{"compound": "AcMoO3", "space_group": "Imma", "method": "r2SCAN+U", "electron density of states mass [m_e]": 0.69, "effective density of conduction states at 300 K [per cm³]": 1.4e+19, "distance to the next conduction band of its spin [eV]": 0.36, "hole mass [m_e]": 4.0, "hole density of states mass [m_e]": 13, "effective density of valence states at 300 K [per cm³]": 1.2e+21}
{"compound": "gamma-antimony(III) oxide", "method": "r²SCAN", "electron density of states mass [m_e]": 0.81, "effective density of conduction states at 300 K [per cm³]": 1.8e+19, "distance to the next conduction band [eV]": 0.22, "hole mass [m_e]": 2.3, "hole density of states mass [m_e]": 4.1, "effective density of valence states at 300 K [per cm³]": 2.1e+20}
{"compound": "BiCaF5", "space_group": "C2/c, No. 15", "method": "r²SCAN", "electron density of states mass [m_e]": 5.4, "effective density of conduction states at 300 K [per cm³]": 3.1e+20, "distance to the next conduction band [eV]": 1.14, "hole mass [m_e]": 1.4, "hole density of states mass [m_e]": 2.1, "effective density of valence states at 300 K [per cm³]": 7.6e+19}
{"compound": "Co7H4P6O24", "space_group": "P-1, No. 2", "method": "r2SCAN+U", "electron density of states mass [m_e]": 19, "effective density of conduction states at 300 K [per cm³]": 2e+21, "distance to the next conduction band of its spin [eV]": 0.08, "hole mass [m_e]": 12, "hole density of states mass [m_e]": 6.5, "effective density of valence states at 300 K [per cm³]": 4.1e+20}
{"compound": "Li3PaPu3S8", "space_group": "R-3m", "method": "r²SCAN", "electron density of states mass [m_e]": 16, "effective density of conduction states at 300 K [per cm³]": 1.7e+21, "distance to the next conduction band of its spin [eV]": 0.00, "distance to the conduction bottom of the other spin [eV]": 0.85, "hole mass [m_e]": 16, "hole density of states mass [m_e]": 5.3}
{"compound": "Au2Am(SO4)4", "space_group": "C2/m", "method": "r²SCAN", "electron density of states mass [m_e]": 13, "effective density of conduction states at 300 K [per cm³]": 1.1e+21, "distance to the next conduction band of its spin [eV]": 0.20, "distance to the conduction bottom of the other spin [eV]": 0.23, "hole mass [m_e]": 3.9, "hole density of states mass [m_e]": 4.8}
{"compound": "C8H12Cl4N4S2Zn", "space_group": "P-1, No. 2", "method": "r2SCAN+rVV10", "electron density of states mass [m_e]": 2.3, "effective density of conduction states at 300 K [per cm³]": 8.5e+19, "distance to the next conduction band [eV]": 0.06, "hole mass [m_e]": 2.8, "hole density of states mass [m_e]": 2.7, "effective density of valence states at 300 K [per cm³]": 1.1e+20}
{"compound": "HoPm2Rb3Se6", "space_group": "C2/m, No. 12", "method": "r2SCAN+rVV10", "electron density of states mass [m_e]": 1.3, "effective density of conduction states at 300 K [per cm³]": 3.8e+19, "distance to the next conduction band [eV]": 0.31, "hole mass [m_e]": 0.74, "hole density of states mass [m_e]": 1.4, "effective density of valence states at 300 K [per cm³]": 4.3e+19}
{"compound": "Mn2ZrF8·6H2O", "space_group": "C2/c, No. 15", "method": "r2SCAN+U+rVV10", "electron density of states mass [m_e]": 25, "effective density of conduction states at 300 K [per cm³]": 3.1e+21, "distance to the next conduction band of its spin [eV]": 0.00, "hole mass [m_e]": 40, "hole density of states mass [m_e]": 22, "effective density of valence states at 300 K [per cm³]": 2.6e+21}
{"compound": "RbK2UCl6", "space_group": "R3", "method": "r2SCAN+U", "electron density of states mass [m_e]": 0.94, "effective density of conduction states at 300 K [per cm³]": 2.3e+19, "distance to the next conduction band of its spin [eV]": 0.10, "distance to the conduction bottom of the other spin [eV]": 0.12, "hole density of states mass [m_e]": 41, "effective density of valence states at 300 K [per cm³]": 6.6e+21}
{"compound": "C8H7IO2Ru", "space_group": "P-1, No. 2", "method": "r2SCAN+rVV10", "electron density of states mass [m_e]": 4.6, "effective density of conduction states at 300 K [per cm³]": 2.5e+20, "distance to the next conduction band [eV]": 0.01, "hole mass [m_e]": 23, "hole density of states mass [m_e]": 14, "effective density of valence states at 300 K [per cm³]": 1.4e+21}
{"compound": "Cu2GdO4", "space_group": "I4_1/a, No. 88", "method": "r²SCAN", "electron density of states mass [m_e]": 1.6, "effective density of conduction states at 300 K [per cm³]": 5.2e+19, "distance to the next conduction band of its spin [eV]": 0.47, "hole mass [m_e]": 6.1, "hole density of states mass [m_e]": 8.3, "effective density of valence states at 300 K [per cm³]": 6e+20}